Simulation summary

amorphous GaZnO_x (Ga/Zn = 2/1), Zn atom (bonded to 4 O; 3.35 Å from the defect) at an O vacancy (charge +2; the missing O was bonded to 2 Ga and 1 Zn; nearest metals Ga at 2.1 Å, Zn at 2.1 Å, Ga at 2.5 Å, Zn at 2.8 Å and Ga at 3.1 Å) by r²SCAN (remark: such values missed their lab check; a learned potential made the glass; includes a lasting rearrangement of the glass) → ⁶⁷Zn NMR quadrupolar coupling parameter C_Q -20.8 MHz, quadrupolar asymmetry 0.72
amorphous InZnO_x (In/Zn = 2/1), Zn atom (bonded to 4 O; 2.26 Å from the defect) at interstitial H (charge -1; as H on metal; nearest metals Zn at 1.8 Å, In at 1.9 Å, Zn at 2.3 Å, Zn at 2.9 Å and In at 3.5 Å) by LAK on r²SCAN geometries (remark: such values missed their lab check; a learned potential made the glass; usually not the lowest form at this charge) → ⁶⁷Zn NMR quadrupolar coupling parameter C_Q 26.7 MHz
amorphous InZnO_x (In/Zn = 1/2), Zn atom (bonded to 4 O at 1.93 to 2.03 Å), pristine, quenched model 3 by r²SCAN (remark: such values missed their lab check; a learned potential made the glass) → ⁶⁷Zn NMR quadrupolar coupling parameter C_Q 25.1 MHz, quadrupolar asymmetry 0.52
amorphous indium gallium zinc oxide with an atomic ratio of In:Ga:Zn = 1:2:1, Zn atom (bonded to 3 O; to 4 O without the defect; 1.72 Å from the defect) at an O vacancy (charge 0; the missing O was bonded to 1 In, 1 Ga and 1 Zn; nearest metals Ga at 1.7 Å, Zn at 1.7 Å, In at 2.9 Å, Ga at 3.1 Å and Ga at 3.2 Å) by r²SCAN (remark: such values missed their lab check; a learned potential made the glass; includes a lasting rearrangement of the glass) → ⁶⁷Zn NMR quadrupolar coupling parameter C_Q 11.1 MHz, quadrupolar asymmetry 0.60
amorphous In-Ga-Zn oxide (In:Ga:Zn = 1:4:1), Zn atom (bonded to 4 O; 3.65 Å from the defect) at an O vacancy (charge 0; the missing O was bonded to 3 Ga; nearest metals Ga at 2.2 Å, Ga at 2.3 Å, Ga at 2.3 Å, Zn at 2.8 Å and Ga at 3.1 Å) by r²SCAN (remark: such values missed their lab check; a learned potential made the glass; includes a lasting rearrangement of the glass) → ⁶⁷Zn NMR quadrupolar coupling parameter C_Q -28.3 MHz, quadrupolar asymmetry 0.51
amorphous indium gallium zinc oxide with an atomic ratio of In:Ga:Zn = 1:3:6, Zn atom (bonded to 4 O; to 5 O without the defect; 2.76 Å from the defect) at interstitial H (charge -1; as a hydroxyl; nearest metals Zn at 2.6 Å, Zn at 2.6 Å, Zn at 2.6 Å, Ga at 2.6 Å and Zn at 2.8 Å) by LAK on r²SCAN geometries (remark: such values missed their lab check; a learned potential made the glass; it may ionize in a larger cell; metals trap two of the electrons, and in HSE06 such forms are almost never as stable as charge +1; includes a lasting rearrangement of the glass; the sign means little, as η is near 1) → ⁶⁷Zn NMR quadrupolar coupling parameter C_Q 21.2 MHz
amorphous indium gallium zinc oxide with an atomic ratio of In:Ga:Zn = 1:1:2, Zn atom (bonded to 3 O and 1 H; to 4 O without the defect; 1.89 Å from the defect) at an O vacancy holding one H (charge +1; as H on metal; the missing O was bonded to 1 In, 1 Ga and 2 Zn; nearest metals Ga at 1.8 Å, Zn at 2.2 Å, In at 2.5 Å, Zn at 2.9 Å and Ga at 3.2 Å) by r²SCAN (remark: such values missed their lab check; a learned potential made the glass) → ⁶⁷Zn NMR quadrupolar coupling parameter C_Q 31.5 MHz, quadrupolar asymmetry 0.66
amorphous Ga-Zn oxide (Ga:Zn = 1:1), Zn atom (bonded to 4 O; 3.63 Å from the defect) at an O vacancy (charge 0; the missing O was bonded to 1 Ga and 3 Zn; nearest metals Zn at 1.6 Å, Ga at 1.6 Å, Zn at 1.8 Å, Ga at 3.0 Å and Zn at 3.0 Å) by HSE06 on r²SCAN geometries (remark: such values missed their lab check; a learned potential made the glass) → ⁶⁷Zn NMR quadrupolar coupling parameter C_Q 15.5 MHz
amorphous GaZnO_x (Ga/Zn = 1/5), Zn atom (bonded to 4 O; to 5 O without the defect; 3.90 Å from the defect) at interstitial H (charge -1; as a hydroxyl; nearest metals Zn at 2.3 Å, Zn at 2.4 Å, Zn at 2.5 Å, Ga at 2.5 Å and Zn at 2.7 Å) by HSE06 on r²SCAN geometries (remark: such values missed their lab check; a learned potential made the glass; metals trap two of the electrons, and in HSE06 such forms are almost never as stable as charge +1; includes a lasting rearrangement of the glass) → ⁶⁷Zn NMR quadrupolar coupling parameter C_Q -18.4 MHz
amorphous GaZnO_x (Ga/Zn = 1/2), Zn atom (bonded to 4 O at 1.90 to 2.02 Å), pristine, quenched model 5 by HSE06 on r²SCAN geometries (remark: such values missed their lab check; a learned potential made the glass) → ⁶⁷Zn NMR quadrupolar coupling parameter C_Q -18.1 MHz
amorphous indium gallium zinc oxide with an atomic ratio of In:Ga:Zn = 1:1:4, Zn atom (bonded to 4 O; to 3 O without the defect; 3.87 Å from the defect) at an O vacancy with one H 3.8 Å away (charge -1; as H on metal; the missing O was bonded to 1 In, 1 Ga and 2 Zn; the metals nearest to the vacant site are Zn at 1.6 Å, In at 1.6 Å, Zn at 2.1 Å, Zn at 2.4 Å and Ga at 2.9 Å) by HSE06 on r²SCAN geometries (remark: such values missed their lab check; a learned potential made the glass; it may ionize in a larger cell; metals trap two of the electrons, and in HSE06 such forms are almost never as stable as charge +1) → ⁶⁷Zn NMR quadrupolar coupling parameter C_Q 31.7 MHz
amorphous In-Zn oxide (In:Zn = 1:3), Zn atom (bonded to 4 O; 2.53 Å from the defect) at an O vacancy with one H 3.4 Å away (charge -1; as H on metal; the missing O was bonded to 4 Zn; the metals nearest to the vacant site are In at 1.8 Å, Zn at 1.9 Å, Zn at 1.9 Å, Zn at 2.7 Å and Zn at 3.1 Å) by LAK on r²SCAN geometries (remark: such values missed their lab check; a learned potential made the glass; it may ionize in a larger cell; metals trap two of the electrons, and in HSE06 such forms are almost never as stable as charge +1) → ⁶⁷Zn NMR quadrupolar coupling parameter C_Q 33.7 MHz
amorphous InZnO_x (In/Zn = 1/5), Zn atom (bonded to 4 O; 3.97 Å from the defect) at interstitial H (charge -1; as H on metal; nearest metals Zn at 1.7 Å, Zn at 1.7 Å, Zn at 1.9 Å, Zn at 3.1 Å and Zn at 3.2 Å) by r²SCAN (remark: such values missed their lab check; a learned potential made the glass; usually not the lowest form at this charge) → ⁶⁷Zn NMR quadrupolar coupling parameter C_Q 20.6 MHz, quadrupolar asymmetry 0.52
amorphous indium gallium zinc oxide with an atomic ratio of In:Ga:Zn = 5:1:3, Zn atom (neighbours O at 1.87, 1.94, 2.05 and 2.14 Å; nearest metal Zn at 2.78 Å; 2.74 Å from the defect) at an O vacancy (charge +2; the missing O was bonded to 2 In and 2 Zn; nearest metals In at 2.3 Å, In at 2.5 Å, Zn at 2.5 Å, Zn at 2.7 Å and Zn at 2.8 Å) by r²SCAN (remark: such values missed their lab check; a learned potential made the glass; includes a lasting rearrangement of the glass; the sign means little, as η is near 1) → ⁶⁷Zn NMR quadrupolar coupling parameter C_Q -31.6 MHz, quadrupolar asymmetry 0.92
amorphous Ga-Zn oxide (Ga:Zn = 5:1), Zn atom (bonded to 4 O at 2.00 to 2.03 Å), defect-free, quenched sample 8 by HSE06 on r²SCAN geometries (remark: such values missed their lab check; a learned potential made the glass) → ⁶⁷Zn NMR quadrupolar coupling parameter C_Q 22.8 MHz
a-InGaZnO4 obtained at a quenching rate of 3 K ps⁻¹, Zn atom (bonded to 4 O; 2.91 Å from the defect) (the higher in coupling of 2 such) at an O vacancy with one H 3.6 Å away (charge -1; as H on metal; the missing O was bonded to 2 In and 1 Zn; the metals nearest to the vacant site are Zn at 1.4 Å, Ga at 1.5 Å, In at 2.4 Å, Zn at 2.9 Å and Zn at 3.5 Å) by LAK on r²SCAN geometries (remark: such values missed their lab check; a learned potential made the glass; metals trap two of the electrons, and in HSE06 such forms are almost never as stable as charge +1) → ⁶⁷Zn NMR quadrupolar coupling parameter C_Q 28.1 MHz
amorphous In-Ga-Zn oxide (In:Ga:Zn = 5:1:6), Zn atom (with a share of the trapped electrons; neighbours O at 1.95, 1.96 and 2.05 Å; nearest metal Ga at 2.65 Å; 1.91 Å from the defect) at an O vacancy holding one H (charge -1; as H on metal; the missing O was bonded to 1 In, 1 Ga and 2 Zn; nearest metals Ga at 1.5 Å, Zn at 1.9 Å, In at 2.0 Å, Zn at 2.7 Å and Zn at 2.8 Å) by LAK on r²SCAN geometries (remark: such values missed their lab check; a learned potential made the glass; it may ionize in a larger cell; metals trap two of the electrons, and in HSE06 such forms are almost never as stable as charge +1) → ⁶⁷Zn NMR quadrupolar coupling parameter C_Q -16.7 MHz, quadrupolar asymmetry 0.57
amorphous indium gallium zinc oxide with an atomic ratio of In:Ga:Zn = 10:1:1, Zn atom (neighbours O at 1.93, 1.97, 2.01 and 2.02 Å; nearest metal In at 3.07 Å; 2.23 Å from the defect) at an O vacancy (charge +2; the missing O was bonded to 2 In and 1 Zn; nearest metals Zn at 2.2 Å, In at 2.3 Å, In at 2.9 Å, Ga at 3.0 Å and In at 3.6 Å) by r²SCAN (remark: such values missed their lab check; a learned potential made the glass) → ⁶⁷Zn NMR quadrupolar coupling parameter C_Q 27.1 MHz, quadrupolar asymmetry 0.23
amorphous In-Ga-Zn oxide (In:Ga:Zn = 2:1:3), Zn atom (bonded to 4 O; 3.14 Å from the defect) at an O vacancy holding two H (charge 0; as two H on metals; the missing O was bonded to 3 In and 1 Zn; nearest metals In at 2.0 Å, Zn at 2.3 Å, In at 2.5 Å, In at 2.5 Å and Zn at 2.6 Å) by HSE06 on r²SCAN geometries (remark: such values missed their lab check; a learned potential made the glass) → ⁶⁷Zn NMR quadrupolar coupling parameter C_Q 41.5 MHz